DFT results

Crystal; Case; Theory; Remark; IR band intensity per simulation cell (sum over both field directions parallel to the surface) [km/mol]
hydroxylated α-Al₂O₃(0001) with a bridging OH density of 15.3 nm⁻²; band of the Hf-O stretch of O bonded to C and Hf (one mode per cell) at the reacting site after the step O-H* + Hf(MeCp)2Me(OMe) → O-Hf(MeCp)2(OMe)* + CH4, in-plane cell area of 1.4 nm²; PBEsol; "not checked against measurements; the product may have lower forms; less sure, as it couples to atoms that were held; rough, from few k-points"; 55